Pd3IrSc4 (P4/mmm), neutral V_Sc defect (next to 8 Pd and 6 Sc), 32-atom cell, from the pure elements
functional: HSE06
remark: doubtful: it includes the strain energy of another functional's geometry
formation energy: 2.5 eV

zinc-blende ZnTe, Sn_Te defect, 1 in 16
functional: LDA
remark: doubtful
net spin moment of the cell: 0.001 μB
largest spin moment on one atom: 0.000 μB

Al4Ag3CuCo2 (Amm2)
functional: PBEsol
mean distance from Ag to its 12 nearest neighbours: 2.731 Å

magnesium germanium phosphide (Fdd2)
functional: evGW@r²SCAN
onset of strong absorption (10 per μm): 2.946 eV
reflectance at 589 nm: 27.25 %
refractive index at 589 nm: 3.184
extinction coefficient at 589 nm: 0.000
refractive index at 193 nm: 1.977
extinction coefficient at 193 nm: 2.578

hafnium molybdate, neutral V_Mo defect in a sheet, 33-atom cell
functional: HSE06
remark: doubtful
ionization energy: 9.0 eV

CdAuCs2O (P2_1/m)
functional: r2SCAN
shortest distance between two atoms: 2.100 Å

W4SrO12 (Im-3m), neutral W_i defect, 34-atom cell, from the pure elements
functional: HSE06
remark: doubtful: it includes the strain energy of another functional's geometry
formation energy: 6.5 eV

Ag2ZnSiS4 (Pc), Cd substituting for Zn, 1 in 4
functional: HSE06
calculated widest gap near the Fermi level: 2.817 eV
calculated gap between filled and empty levels: 2.817 eV
experimental value: undoped Ag2ZnSiS4 (Pc): optical gap = 3.28 eV